DFT results

r2SCAN run on Ni12CoMn3 [No. 123] finished: volume = 11 Å³/atom
r2SCAN run on B19 PdZr finished: plasma frequency = 5.30 eV, rms Fermi velocity = 4.67 ×10⁵ m/s, resistivity times mean free path = 8.71 ×10⁻¹⁶ Ω m², lowest plasma frequency = 4.73 eV, highest plasma frequency = 6.17 eV, resistivity times mean free path along best axis = 6.60 ×10⁻¹⁶ Ω m²
r2SCAN run on VCoNiZn [F-43m] finished: permittivity at 633 nm (ε1) = 5.8, permittivity at 633 nm (ε2) = 33
r2SCAN run on AuBaGe2 [No. 63] finished: mean Bader basin volume (Ba) = 27.6 Å³, mean Bader basin volume (Au) = 28.5 Å³, mean Bader basin volume (Ge) = 24.6 Å³
r2SCAN+U run on Ni2MgO3 [No. 164] finished: quadrupole coupling size (Ni) = 0.246 MHz, highest NQR line (Ni) = 0.123 MHz
HSE06 run on SrSiF [R-3m] finished: computed least direct gap = 2.00 eV, computed band gap with spin-orbit coupling = 1.51 eV
r2SCAN with spin–orbit coupling run on PdCeRa2O6 [No. 225] finished: valence spin splitting = 0.00 meV, valence spin splitting coefficient α = 0.00 eV Å, conduction spin splitting = 0.00 meV, conduction spin splitting coefficient α = 0.00 eV Å
r2SCAN+rVV10 run on SnGa4Se7 [No. 7] finished: electrons per atom (filled shells, Se 4p) = 4.4, band centre from the valence band top (filled shells, Se 4p) = -2.34 eV